Computed values

compound; space group; case; theory; remark; result
HfNbAl6(010) slab; #12; film thickness 5.8 Å; r²SCAN; -; theoretical band gap E_g 0.0 eV
MgZn3O4; Cm; -; MACE-MPA-0+D3(BJ) (machine-learned potential); -; formation energy per atom -1.9 eV/atom
GeSi5C2; #25; neutral vacancy on the carbon sublattice (site 2 of 2), pure-element reservoirs, 32-atom supercell; PBE+D3; doubtful: it includes the strain energy of another functional's geometry; E_f 1.7 eV
In4Sb3N; #215; -; MACE-MPA-0 (machine-learned potential); -; V/N 30 Å^3/atom
r-BN; R3m; sheet, 2 layers; non-SCC DFTB+LJ (tight binding); -; effective mass of electrons 0.54 m0
nickel monosilicide(001) slab; #59; film thickness 4.7 Å; GGA-PBEsol; -; density of states within about 0.2 eV of the Fermi energy 0.369 states/eV per atom
Na3AgF4; #221; -; PBE+D3(BJ); doubtful; hole effective mass (harmonic mean over directions) 1.220 m0
NbWSe3Te; #156; neutral vacancy on the niobium sublattice, pure-element reservoirs, 24-atom supercell; SevenNet-0 (machine-learned potential); doubtful: it includes the strain energy of another functional's geometry; E_f 3.5 eV